Calculated properties

r2SCAN meta-GGA predicts that the (100) surface of AlB2As3 (I-4m2) (8.9 Å film) has a surface formation energy of 1.0 J/m2.

r2SCAN meta-GGA gives AgBa2 (110) (I4/mmm) (d_slab = 11.5 Å) a surface formation energy of 0.4 J/m2.

DFT (PBEsol) gives RuCaBa2O6 (110) (Fm-3m) (d_slab = 11.7 Å) (remark: not the ground state) a surface formation energy of 0.9 J/m2.

r2SCAN meta-GGA predicts that MoNi2Ge3 (110) (Pmc21) (d_slab = 9.8 Å) has a surface formation energy of 1.9 J/m2.